crystal, symmetry, theory, result
Fr2AgCuF6, "I4/mmm, No. 139", r2SCAN shifted to the HSE06 gap, n(0) 2.13; ion-clamped dielectric constant 4.54; n(589 nm) 3.89; Δn (long-wavelength limit) 0.291; optical anisotropy Δn (589 nm) 2.726; threshold energy for direct absorption of 1 per micrometer 2.10 eV
NaAc2TaO6, P21/c, r2SCAN shifted to the HSE06 gap, n(0) 1.98; ion-clamped dielectric constant 3.94; n(589 nm) 2.02; Δn (long-wavelength limit) 0.024; optical anisotropy Δn (589 nm) 0.026; Abbe value 42